When a self-trapped hole in YWN3 in C2/c is calculated with DFT-r2SCAN (remark: no self-trapped carrier was found), the energy gain of the trapped state over the delocalized state is 0.00 eV.
When electron self-trapping in potassium copper telluride (KCu$_{3}$Te$_{2}$) in C2/m is calculated with DFT-r2SCAN (remark: no self-trapped carrier was found), the energy gain of the trapped state over the delocalized state is 0.00 eV.
When a self-trapped hole in SbAs3Se6 in P21/m is calculated with r²SCAN+rVV10 (remark: no self-trapped carrier was found), the energy gain of the trapped state over the delocalized state is 0.00 eV.
We ran DFT-r2SCAN on a self-trapped electron in Cu2CdGeSe4 in Pmn21 (remark: no self-trapped carrier was found) and found that its energy gain of the trapped state over the delocalized state is 0.00 eV.
We ran DFT-r2SCAN on electron self-trapping in potassium tetrathionate (KS$_{2}$O$_{3}$) in Cc and found that its energy gain of the trapped state over the delocalized state is 2.16 eV, its level depth from the CBM (E$_{CBM}$ − E) is 4.17 eV, its strain energy of the distorted lattice is 2.01 eV and its hopping barrier is 0.91 eV.
When electron self-trapping in trigonal potassium fluorogermanate is calculated with DFT-r2SCAN, the energy gain of the trapped state over the delocalized state is 1.57 eV, the level depth from the CBM (E$_{CBM}$ − E) is 4.20 eV, the strain energy of the distorted lattice is 2.63 eV and the hopping barrier is 1.03 eV.
We ran DFT-r2SCAN on electron self-trapping in hexagonal perovskite Ba$_{5}$Ta$_{4}$O$_{15}$ and found that its energy gain of the trapped state over the delocalized state is 0.23 eV, its level depth from the CBM (E$_{CBM}$ − E) is 0.74 eV and its strain energy of the distorted lattice is 0.51 eV.
We ran DFT-r2SCAN on electron self-trapping in Ba$_{5}$Re$_{3}$O$_{15}$Cl in P6$_{3}$cm and found that its energy gain of the trapped state over the delocalized state is 0.84 eV, its level depth from the CBM (E$_{CBM}$ − E) is 1.72 eV, its strain energy of the distorted lattice is 0.88 eV and its hopping barrier is 0.34 eV.
We ran DFT-r2SCAN on hole self-trapping in Sr$_{3}$Al$_{3}$Ge$_{2}$SbO$_{14}$ in P321 and found that its energy gain of the trapped state over the delocalized state is 0.85 eV, its E$_{t}$ − E$_{v}$ is 2.18 eV, its strain energy of the distorted lattice is 1.33 eV and its hopping barrier is 0.15 eV.
When a self-trapped hole in Na3OCl in Pm-3m is calculated with DFT-r2SCAN, the energy gain of the trapped state over the delocalized state is 0.96 eV, the E$_{t}$ − E$_{v}$ is 2.20 eV, the strain energy of the distorted lattice is 1.24 eV and the hopping barrier is 0.15 eV.
When electron self-trapping in LaBiCu$_{2}$O$_{2}$S$_{2}$ in P4mm is calculated with DFT-r2SCAN (remark: no self-trapped carrier was found), the energy gain of the trapped state over the delocalized state is 0.00 eV.
We ran r²SCAN+rVV10 on a self-trapped hole in BiSb3Te6 in Cm (remark: no self-trapped carrier was found) and found that its energy gain of the trapped state over the delocalized state is 0.00 eV.